- α-Al<sub>2</sub>O<sub>3</sub>, complex of a substitutional yttrium impurity at the aluminum site and a substitutional yttrium impurity at the aluminum site, charge +1, spin 1/2, about C1 symmetry, nucleus: Al with 6 O at 1.85 to 1.97 Å, 1.88 Å from the atom with the most spin: DD-PBE0 on HSE06 geometries aluminum-27 nuclear quadrupole coupling eQV_zz/h 1.64 MHz, atomic spin population (Voronoi partitioning) -0.006 electrons